Computed values

Compound & Symmetry & System & Theory & Remark & Result \\
\hline
(010)-oriented HfWO4 surface & No. 65 & 13.9 Å thick & r2SCAN & - & surface energy per unit area 0.97 J m⁻² \\
MgSc4CdAl2 & No. 166 & Ag_Mg center, 1 of 4 replaced & r2SCAN & - & density of states within about 0.4 eV of the Fermi energy 0.663 states/eV per atom \\
ZrSc5VTe2 & No. 38 & - & PBE & doubtful: it includes the strain energy of another functional's geometry & mixing enthalpy with respect to P-62m Zr6VTe2 and P-62m Sc6VTe2 -20.98 meV atom⁻¹ \\
In2SeS & No. 164 & 2D form, thickness of 3 layers & revPBE+D3(BJ) & doubtful & ionisation energy 5.55 eV \\